DFT results

A surface Rh atom (bonded to 9 Rh, and to Al of the adsorbate; level with the adsorbate-free surface's top heavy atom) beside intact adsorbed AlCl3 on adsorbate-free Rh(111) (coverage 1.01 per nm²) was studied in RPBE ΔSCF on r2SCAN+rVV10 geometries (remark: its lab check passed, but had no case like this; at best metastable, as a reacted form is lower), where its Rh 3d5/2 core-level binding energy relative to E_F (calibrated against one experimental peak) equals 306.82 eV and its XPS chemical shift of Rh 3d5/2 from the substrate component equals -0.40 eV.